- reaction Ir(MeCp)(cod)* → Ir(MeCp)* + cod* on Ir(111) precovered with 0.6 (MeCp) per nm², 1.61 nm² cell, cod: 1,5-cyclooctadiene: rev-vdW-DF2 (remark: this method missed its lab check on clean surfaces' barriers; DFT didn't follow the whole path; it binds differently on the clean surface; the clean surface's value is doubtful) energy of the transition state less that on the clean surface, both relative to the gas 0.33 eV
- surface reaction CH$_3$OH* → CH$_3$* + OH* on Rh(211) precovered with 1.7 (EtCp)/nm², 1.78 nm² cell: optB88-vdW//rev-vdW-DF2 (remark: the same calculation in rev-vdW-DF2 missed its lab check on clean surfaces' barriers; a lower path, on which other bonds change too, may exist; the clean surface's cell may differ in width) energy of the transition state less that on the clean surface, both relative to the gas 0.19 eV